Compound & System & Method & Remark & ΔE_seg for the most stable segregation site, bulk Cu substitutional reference (negative = attractive) [eV] \\
\hline
sigma-5 (310)[001] symmetric tilt grain boundary in fcc Cu with Bi impurity & solute concentration at the boundary of 1 atom/0.81 nm² & PBEsol & the same calculation in r2SCAN missed its lab check & -1.60 \\